crystal & space group & system & functional & theoretical electronic band gap [eV] & observed \\
\hline
Al$_{3}$Ti$_{2}$ & P4/m & (110) slab, 13.3 Å film & DFT (r2SCAN) & 0.00 & - \\
AgAu$_{2}$PdCa$_{4}$ & R$\bar{3}$m & - & hybrid DFT (HSE06) & 0.00 & - \\
AlTa$_{2}$C & R3m & (11$\bar{2}$0) slab, 6.1 Å film & r2SCAN+D3(BJ)-ATM+SOC & 0.00 & bulk AlTa2C (211 MAX phase, P63/mmc): band gap 0 eV (a metal, no gap) \\
ZrAg2 & I4/mmm & (100) surface, 7.0 Å film & DFT (PBEsol) & 0.00 & - \\
IrLa$_{2}$Ca & R$\bar{3}$m & (11$\bar{2}$0) slab, 6.2 Å film & hybrid DFT (HSE06) & 0.00 & - \\
WAgCu & - & (100) film, about 11 Å thick, with Au for the outermost Ag & DFT (PBEsol) & 0.00 & - \\
ZrHf$_{2}$N$_{2}$ & R3m & - & DFT (PBEsol) & 0.00 & - \\
PbTe2 & Pa-3 & (001) surface, 11.4 Å film & HLE16 & 0.79 & - \\